Computed values

| formula | space group | theory | result |
|---|---|---|---|
| HoNiTe2 | P-3m1 | r²SCAN | ΔEf -0.92 eV atom⁻¹ |
| TaW (101) | P4/nmm | GGA-PBE | surface energy per unit area 3.19 J m⁻² |
| AgSb2Te4 | R3m | r2SCAN+D4 | theoretical energy gap 0.00 eV |
| SrUN2 | R-3m | r²SCAN | ΔEf -1.41 eV atom⁻¹ |